At the HSE06 level, orthorhombic AgCNS ((001) in-plane biaxial strain of +1%) shows a calculated lowest direct bandgap of 3.560 eV.
According to r2SCAN, LiScTe2 (Imm2) has a volume of 25.9 Å³/atom.
According to PBEsol, La2PdAs2 (P63/mmc) ((0001) in-plane biaxial strain of +3%, no out-of-plane cell relaxation) has a near-Fermi-level density of states (DOS, window half-width ≈ 0.2 eV) of 0.170 states/eV per atom, an elastic strain energy of 29.38 meV/atom and an average in-plane normal stress (+ tensile, − compressive) of 6.041 GPa.
According to MACE-MPA-0 (machine-learned potential), Mg3Sc2Co2 (C2/m) has a G_VRH of 21.41 GPa, a Young's modulus E in the Hill approximation of 57.20 GPa, a Poisson's ratio (Voigt–Reuss–Hill average) of 0.336, a longitudinal sound speed in the polycrystalline material of 4.949 km/s, a transverse wave speed cT in a polycrystalline solid of 2.459 km/s and a Debye temperature from elastic constants of 308.9 K.
At the HSE06 level, Ta3PdIr2 (P4/mmm) shows a near-Fermi-level density of states (DOS, window half-width ≈ 0.2 eV) of 0.597 states/eV per atom.
According to HSE06, Pd3O8 (R-3) (on the lattice of Ni3O8) has a calculated energy band gap of 0.00 eV.
According to PBEsol, SrNiF4 (Cmcm) has a volume of 13.5 Å³/atom.
At the HSE06 level, MgSn3S4 (R-3m) shows a calculated energy band gap of 0.00 eV.
At the PBEsol level, Ca2AlCrF10 (P-1) shows a max. atomic spin moment ms of 2.785 μ_B.
At the PBEsol level, CaMgPH (R-3m) shows a Debye temperature from elastic constants of 526.6 K.
When Mn3Si (Fm-3m) is measured, the band gap is 0 eV (metallic, no gap). According to r2SCAN, Mn3Si (P63/mmc) (spins parallel) has a calculated energy band gap of 0.00 eV.
At the r2SCAN level, Hg2Cd5S4Se3 (R3m) shows a conduction-band effective mass of 0.07 m0.